Computed values

## diamond (C), Ti_C, neutral charge state
GGA-PBEsol results
remark: from a small supercell, whose images affect the defect strongly
separation between the titanium atom and each of its 3 nearest carbon atoms: 1.79 Å
Ti–C bond-stretching stiffness for each of the 3 C atoms closest to Ti: 32.3 eV/Å²
Ti–C distance (4th nearest C atom): 2.08 Å
k_stretch(Ti–C) for the 4th nearest C: 11.3 eV/Å²

## amorphous InGaZnO_x (In/Ga/Zn molar ratio 4/1/1), O atom (bonded to 3 In and 1 Ga; 2.45 Å from the defect) at an O vacancy holding one H (charge +1; as H on metal; the missing O was bonded to 2 In and 2 Ga; nearest metals Ga at 1.8 Å, Ga at 2.0 Å, In at 2.3 Å, In at 2.4 Å and Ga at 3.4 Å)
LAK on r2SCAN geometries results
remark: such values missed their lab check; a learned potential made the glass
¹⁷O quadrupolar coupling constant C_Q: 3.08 MHz